Calculated properties

## Pd7MgAs2Te2 [I4/mmm, #139], point defect Cl_Te, 1 in 4
HSEsol results
density of states within about 0.4 eV of the Fermi energy: 0.354 states/eV per atom

## (11-20) InCdPSe surface [R3m, #160], 8.4 Å film
r2SCAN+D4 results
surface energy: 0.61 J/m^2

## Bi2SrS4 [Cmcm, #63], point defect As_S (next to 4 Bi), 1 in 16
DD-RSH-CAM results
net spin magnetisation per cell: 1 μ_B

## In3GaN4 [I-42m]
GFN1-xTB (tight binding) results
bulk modulus: 82 GPa

## Mn3Sb2 [R-3m, #166]
SevenNet-l3i5 (machine-learned potential) results
G_VRH: 59.77 GPa
VRH Young's modulus: 149.2 GPa
elastic stiffness constant C11: 172.3 GPa
elastic stiffness constant C12: 69.55 GPa
elastic stiffness constant C13: 46.69 GPa
elastic stiffness constant C33: 220.2 GPa

## PdSeI2 [P-1], (010) surface, 19.0 Å film
DFT-PBEsol results
E_vac − E_F: 5.63 eV

## WTaO4, (100) slab, about 8 Å thick ({001} on the underlying tetragonal axes), with Mo for the outermost Ta
PBEsol+DMFT results
calculated VBM–CBM gap: 0.00 eV

## Ir2FeMg [Fm-3m, #225]
AM05 results
density of states within about 0.4 eV of the Fermi energy: 0.600 states/eV per atom
spin polarization around the Fermi energy: 45.22 %
maximum atom-resolved spin moment: 3.111 μ_B

## Ga9In2Ag [P4/mmm, #123], point defect V_In^0, 24-atom cell
HISS results
density of states within about 0.4 eV of the Fermi energy: 0.341 states/eV per atom

## CoNi2 [I41/amd]
MEAM (force field) results
elastic stiffness constant C44: 121.0 GPa
VRH Poisson's ratio: 0.298
longitudinal wave velocity of the polycrystalline aggregate: 6.011 km s⁻¹
polycrystalline shear wave velocity: 3.227 km s⁻¹
Debye temperature from elastic wave velocities: 482.3 K

## MoP2 [Cmc2_1, #36], point defect In_Mo, 8.33% In
MN15-L results
density of states within about 0.4 eV of the Fermi energy: 0.215 states/eV per atom

## Co2AlGe [P4/mmm], Si substituting for Ge, 1 in 8
DFT-HSE06 results
substitutional energy: -0.88 eV